Simulation summary

Within HSE06 on r²SCAN geometries, the recoil ejection of OH from the surface of hydroxylated α-Al2O3(0001), with 5.1 terminal OH and 5.1 bridging OH per nm² (recoil group: whole OH, direction: outward normal, surface attachment: 1 O-Al bond, depth of group's O below highest atom: 0.61 Å, cell: 1.37 nm², temperature: 0 K) (remark: not checked against measurements) is found to have an energy cost of removing a neutral OH group with both fragment and surface held rigid of 5.84 eV.